HSE predicts that an Al(Zr) center in ordered Hf0.5Zr0.5O2 (space group P-1, triclinic) (chemically ordered alloy) (remark: not checked against measurements) has a highest stable charge of 1 e and a lowest stable charge of -1 e.